Calculated properties

formula; space group; system; method; remark; result
the reaction HCN* → CH* + N* on Al/Co-terminated CoAl(110) precovered with 14.3 Al per nm²; -; 0.91 nm² cell; RPBE//rev-vdW-DF2; the surface itself rearranges; reverse activation barrier from the separately adsorbed products 2.34 eV
reaction Al(C2H5)3* → Al(C2H5)2* + C2H5* on Al-terminated θ-CuAl2(001) precovered with 2.2 Me-amd per nm²; -; 1.83 nm² cell, Me-amd: N,N'-dimethylacetamidinate; harmonic transition-state theory on r2SCAN+rVV10//rev-vdW-DF2; "the same calculation in rev-vdW-DF2 missed its lab check on clean surfaces' barriers; the layer has a lower arrangement that the search missed; the barrier may be too high, as the path starts above the reactants' lowest state; the saddle has no imaginary mode on a rigid slab; the layer rearranges into a higher form than its reference, and a lower one may exist; may be too fast, as any rise to the separated fragments isn't counted"; log10(sr) at 300 °C, with sr the reactive sticking coefficient without blocking by the layer -0.2
wz-AlN:Zn,Ti with 16.7% Zn and 16.7% Ti as percentages of all cation sites; -; (0001) film, biaxial strain ε = -2%, one Al32Zn8Ti8N48 quasirandom cell, lowest-lying unconstrained +P to −P path found, 48 f.u.; r²SCAN; not checked against measurements; polarisation switching barrier 87.5 meV per formula unit
gaseous SiH2(OEt); -; name: ethoxodihydridosilicon; G0W0@ωB97X-D3(BJ)//ωB97X-D3(BJ); not checked against measurements; "vertical ionization energy from occupied level 7 (counted from the HOMO, degenerate levels as one) 14.8 eV; vertical ionization energy from occupied level 8 (counted from the HOMO, degenerate levels as one) 15.4 eV; vertical ionization energy from occupied level 9 (counted from the HOMO, degenerate levels as one) 15.7 eV; vertical ionization energy from occupied level 10 (counted from the HOMO, degenerate levels as one) 16.6 eV; vertical ionization energy from occupied level 11 (counted from the HOMO, degenerate levels as one) 18.0 eV; vertical ionization energy from occupied level 12 (counted from the HOMO, degenerate levels as one) 18.3 eV"
AlN:Hf with compensating cation vacancies, layered hexagonal with the layers fixed flat, cation-site fractions 6.25% Hf and 2.08% vacant; -; epitaxially strained to the (0001) plane of the wurtzite phase at -1% biaxial strain, single Al44Hf3N48 SQS; HSE06 on r2SCAN+rVV10 geometries; this method missed its lab check; computed bandgap (counting any defect levels) 3.91 eV
Ga on Al's site near the interface of Al2O3 on GaN(0001); -; 4.9 Å into the amorphous Al2O3 from interface 2, the N face, (000-1), of GaN against Al2O3, at a site bonded to 5 O; TASK; "one site in one model; one charge is only metastable; includes a wider rearrangement of the stack; the same calculation in HSE06 missed its lab check"; E(0/-1) − EV, with EV of GaN 4.85 eV
WC; No. 187; bound B–vacancy pair, with the vacancy on the W site,, B neighboring 2 C, incl. W vacancy formation, μ_B from B2H6 with H2 as product, μ_W from pure W; r2SCAN+rVV10 on rescaled r2SCAN geometries; not checked against measurements; "dissolution energy neglecting zero-point vibrations 5.59 eV; ΔE_sol (with r2SCAN ZPE correction) 5.27 eV"
amorphous phase of In-Ga-Zn-O with 3:2:1 cation stoichiometry; -; "O atom (bonded to 1 In and 2 Ga; 2.75 Å from the defect) at interstitial H (charge -1; as H on metal; nearest metals In at 1.8 Å, Ga at 2.0 Å, Zn at 2.0 Å, Ga at 2.8 Å and Ga at 3.1 Å)"; HSE06 on r2SCAN geometries; "such values missed their lab check; a learned potential made the glass; usually not the lowest form at this charge"; ¹⁷O NMR quadrupolar coupling parameter C_Q 6.48 MHz
F/AlN(0001) at θ = 0.75 F per surface Al; -; "surface F atom (bonded to Al; accepting an H bond from Br; 0.1 Å below the adsorbate-free surface's top heavy atom) beside intact adsorbed HBr, 1.00 nm⁻² coverage"; r2SCAN on r2SCAN+rVV10 geometries; "the slab has an unscreened polarization field; at best metastable, as a reacted form is lower; a bond of the surface opens"; "ground-state Bader charge of F -0.83 e; final-state partial charge on F from Bader analysis, including the charge of the core hole -0.03 e"
parallel bilayer of CdI2-type ZnCl2 on GaS in AbbA BcA stacking; -; stacking written from the bottom layer up, anion sites capitalized, lattice mismatch fully accommodated by strain; HSE06 on r2SCAN+rVV10 geometries; not checked against measurements; "E_VBM relative to the top-surface vacuum level, at k = Γ + 0.27(K − Γ) -6.740 eV; layer 1 character of the valence-band maximum (bottom layer = 1) 97 %; layer 2 character of the valence-band maximum (bottom layer = 1) 3 %; EC(M) − E_vac,top -3.477 eV; CBM weight on layer 1 from the bottom 97 %; CBM weight on layer 2 from the bottom 3 %"
amorphous phase of In-Ga-Zn-O with 4:1:1 cation stoichiometry; -; In atom (bonded to 6 O at 2.06 to 2.48 Å), quenched sample no. 6, free of defects; r2SCAN with semicore states; "such values missed their lab check, which had only other elements; a learned potential made the glass; the sign means little, as η is near 1"; ¹¹⁵In quadrupolar coupling constant C_Q 212 MHz
amorphous phase of In-Ga-Zn-O with 2:1:3 cation stoichiometry; -; O atom (neighbours Ga at 1.86 Å (which has 4 O), Zn at 1.99 Å (4 O), Zn at 2.09 Å (4 O), In at 2.18 Å (6 O)), defect-free, melt-quenched sample 7, broadened by 1 eV, energy scale aligned to the experimental peak of ZnO; r2SCAN with half a core hole; "not checked against measurements; a learned potential made the glass"; "σ_peak (O K-edge absorption, 1st of 2 peaks) 1.41 Mb; peak absorption cross section at the oxygen K edge (2nd peak out of 2) 1.28 Mb"
F at the Σ17 (530)[001] symmetric tilt grain boundary in bcc W; -; one solute atom per 0.88 nm²; r²SCAN; this method missed its lab check; segregation energy at the most stable site, relative to a substitutional site in bulk W (negative = favorable segregation) -3.10 eV
hydroxylated β-Ga2O3(010), with 5.8 terminal OH and 5.8 bridging OH per nm²; -; "reaction O-GaEt2* + H2O2 → O-GaEt(OEt)* + H2O (oxidant's insertion; following O-H* + GaEt3 → O-GaEt2* + C2H6; the grafted Ga is bonded to one O and one OH of the surface), 1.37 nm² cell"; RPBE//r2SCAN+rVV10; "not checked against measurements; a higher saddle may lie on the way; a lower path may exist; a structure isn't fully relaxed; the barrier may be largely the molecule's release from another site"; "Ea from the adsorbed state 1.04 eV; TS energy vs. separated reactants 0.86 eV; reverse reaction barrier relative to the adsorbed product state 4.80 eV"
the aqueous cleavage of the Si-N bond of Si(OH)3-N(SiH3)2 (a cluster model of silicon nitride) by water (helped by H2SO4); -; 3 further explicit waters, etchant at 1 mol/L, its parts already together, associative path; LC-ωPBE-D3(BJ)/SMD//B3LYP-D4; this method missed its lab check; Gibbs free energy of the product complex relative to the separated reactants at 25 °C -12.9 kJ mol⁻¹
the aqueous oxidation of the Ge-Si bond of GeH3-SiH3 (a cluster model of SiGe) by H2O2 with NH3; -; 3 further explicit waters, etchant at 1 mol/L, its parts already together, multistep oxidation; ωB97M-V/SMD//B3LYP-D4; this method missed its lab check; "Gibbs energy change ΔG for forming the prereaction complex from the separated reactants at 25 °C 28.2 kJ mol⁻¹; activation free energy from the separated reactants to the first transition state (Si–O bond formation) at 25 °C 58.8 kJ mol⁻¹; Gibbs energy of the uncleaved intermediate referenced to infinitely separated reactants at 25 °C 55.3 kJ mol⁻¹; Gibbs energy of the second transition state relative to the separated reactants (Ge-O forms, Ge-Si breaks, O-O breaks and H transfer, 25 °C) 82.6 kJ/mol; Gibbs free energy of the product complex relative to the separated reactants at 25 °C -396.8 kJ mol⁻¹"